According to GGA-PBEsol, a pair made of N in an interstitial position and a vacant Ca site in calcium disilicide (CaSi2) (R-3m) (in a hole beside the vacant site) (remark: not checked against measurements; probably only metastable against splitting into two defects) has a formation energy above that of the most favorable N site, at the Ca-rich extreme where the formation energy of a native defect falls to zero of 3.41 eV, a formation energy above that of the most favorable N site, at the Si-rich extreme where the formation energy of a native defect falls to zero of 0.61 eV and a formation energy relative to the most stable N site, at the midpoint of the chemical potential range of 2.01 eV.

According to r2SCAN meta-GGA, interstitial N next to a vacancy of Al in Al2La (Fd-3m) (remark: not checked against measurements) has a formation energy above that of the most favorable N site, at the Al-rich extreme where the formation energy of a native defect falls to zero of 1.89 eV, a formation energy above that of the most favorable N site, at the La-rich extreme where the formation energy of a native defect falls to zero of 0.57 eV and a formation energy relative to the most stable N site, at the midpoint of the chemical potential range of 1.23 eV.

At the RPBE level, a pair made of N in an interstitial position and a vacant Mo site in MoAl5 (R-3c) (remark: not checked against measurements; probably only metastable against splitting into two defects) shows a formation energy above that of the most favorable N site, at the Al-rich extreme where the formation energy of a native defect falls to zero of 0.54 eV, a formation energy above that of the most favorable N site, at the Mo-rich extreme where the formation energy of a native defect falls to zero of 3.00 eV and a formation energy relative to the most stable N site, at the midpoint of the chemical potential range of 1.77 eV.

According to r2SCAN meta-GGA, a pair made of N in an interstitial position and a vacant Ti site in TiAl2 (Cmmm) (in the setting with a < b) (remark: not checked against measurements) has a formation energy above that of the most favorable N site, at the Al-rich extreme where the formation energy of a native defect falls to zero of 0.21 eV, a formation energy above that of the most favorable N site, at the Ti-rich extreme where the formation energy of a native defect falls to zero of 1.75 eV and a formation energy relative to the most stable N site, at the midpoint of the chemical potential range of 0.98 eV.